First-principles data

formula & case & method & remark & result \\
\hline
amorphous SiO2 film surface with an areal OH density of 4.1/nm² & reaction O-H* + HfCp(NMe2)3 → O-Hf(C5H5)(NMe2)2* + HNMe2 (HfCp(NMe2)3 = (cyclopentadienyl)tris(dimethylamido)hafnium) at a full inhibitor layer of butylphosphonic acid (bound by BuPO3H2 + OH* → PC4H10O3* + H2O; 3.4 per nm²), less one molecule per cell,, supercell area 1.45 nm², p_gas = 10 Pa & transition-state theory on rev-vdW-DF2//r2SCAN+rVV10 & not checked against measurements; a spectator ligand has slipped on or left its metal; one patch of a glass that a learned potential made; the slab has a lower form; with estimated vibrations & log10 of the rate constant of the reaction from the adsorbed state in s⁻¹ (250 °C) -3.3 \\
amorphous Si3N4 film surface with NH2 and NH site densities of 4.3 and 4.3 nm⁻², respectively & reaction N-H* + MoOF4 → N-MoF4(OH)*, supercell area 1.16 nm², p_gas = 10 Pa & transition-state theory on rev-vdW-DF2//r2SCAN+rVV10 & this method missed its lab check on sticking probabilities; a higher saddle may lie on the way; an electron probably moves on adsorption; its edge-sharing tetrahedra may be unusually reactive; one patch of a glass that a learned potential made; the saddle may be that of another motion; the slab has a lower form; with estimated vibrations & log10 of the rate constant of the reaction from the adsorbed state in s⁻¹ (250 °C) 0.9 \\
amorphous HfO2 film surface with an areal OH density of 6.7/nm² & reaction O-[C5H13O2Si]* + MoO2Cl2 → O-MoOCl2(O[C5H13O2Si])* at a full inhibitor layer of trimethoxy(propyl)silane (bound by Si(nPr)(OMe)3 + H* → SiC5H13O2* + CH4O; 2.5 per nm²), supercell area 1.19 nm², p_gas = 10 Pa & transition-state theory on rev-vdW-DF2//r2SCAN+rVV10 & not checked against measurements; an unconfirmed saddle; one patch of a glass that a learned potential made; with estimated vibrations & log10 of the rate constant of the reaction from the adsorbed state in s⁻¹ (400 °C) 3.1 \\
amorphous Al2O3 film surface with an areal OH density of 7.2/nm² & reaction [CH3O3S]* + MoCl5 → Cl* + [CH3O3S]MoCl4 at a full inhibitor layer of methanesulfonic acid (bound by MeSO3H + OH* → CH3SO3* + H2O; 3.6 per nm²), less one molecule per cell,, supercell area 1.11 nm², p_gas = 10 Pa & transition-state theory on HSE06-D3(BJ)//r2SCAN+rVV10 & not checked against measurements; from a constrained structure, not a true saddle; one patch of a glass that a learned potential made; the slab has a lower form; with estimated vibrations & log10 of the rate constant of the reaction from the adsorbed state in s⁻¹ (400 °C) 5.9 \\